Calculated properties

| crystal | symmetry | theory | result |
|---|---|---|---|
| HfAgAu4 | C2/m | DFT-r2SCAN | free-carrier plasma frequency 5.17 eV; vF,rms 6.24 ×10⁵ m/s; ρ0λ product 12.7 ×10⁻¹⁶ Ω m²; lowest free-carrier plasma energy 4.72 eV; maximum plasma frequency 5.85 eV; product of resistivity and electron mean free path along the most favourable axis 10.2 ×10⁻¹⁶ Ω m² |
| BiInTe2 | R3m | r²SCAN+rVV10 | elastic tensor component C11 47.5 GPa; elastic tensor component C12 19.9 GPa; elastic tensor component C13 16.9 GPa; elastic tensor component C33 42.0 GPa; elastic tensor component C44 15.9 GPa; elastic tensor component C14 -4.2 GPa |
| Ca2IrRh3Sb4 | P-4m2 | DFT-r2SCAN | average volume of calcium atoms by Bader partitioning 14.4 Å^3; average volume of rhodium atoms by Bader partitioning 22.2 Å^3; average volume of iridium atoms by Bader partitioning 24.5 Å^3; average volume of antimony atoms by Bader partitioning 23.0 Å^3 |
| PdSr2Zn | R3m | r²SCAN+rVV10 | Bader partial charge averaged over Sr sites 0.94 e; Bader partial charge averaged over Pd sites -1.47 e; Bader partial charge averaged over Zn sites -0.40 e |
| In3La2Sc | P4/mmm | DFT-r2SCAN | shear modulus μ 26.4 GPa; Young's modulus E 68.5 GPa; Poisson's ratio ν 0.30; mass density 6.62 g cm⁻³; bulk modulus B 55.8 GPa; AU 2.5 |
| Fe4Ir3Pd | Pmmm | DFT-r2SCAN | free-carrier plasma frequency 4.12 eV; vF,rms 4.35 ×10⁵ m/s; ρ0λ product 13.6 ×10⁻¹⁶ Ω m²; lowest free-carrier plasma energy 2.70 eV; maximum plasma frequency 5.86 eV; product of resistivity and electron mean free path along the most favourable axis 6.95 ×10⁻¹⁶ Ω m² |
| Bi11O20P | P1 | r²SCAN shifted to the HSE06 gap | theoretical E_onset − Eg 0.08 eV; absorption threshold for vertical transitions at α = 10 μm⁻¹ 4.27 eV; coefficient of direct absorption for 589 nm light 0.00 per μm; ideal solar cell efficiency for a 0.5 μm thick absorber with direct absorption only 14.7 % |
| B4Cr3O12Tb | R32 | r²SCAN+U | non-4f contribution to the total magnetic moment 9 μB per formula unit; μ₀M (excl. 4f moments) 0.54 T |